Calculated properties

| Compound | Space group | Method | Atomic volume [Å^3/atom] |
|---|---|---|---|
| TaSn₂O₆ | P3̄, no. 147 | r2SCAN+rVV10 | 12.9 |